Simulation summary

Ge2NiZnZr2 [Immm, No. 71] by SevenNet-l3i5 (machine-learned potential) (remark: without LO-TO splitting) → highest zone-center phonon 269 cm-1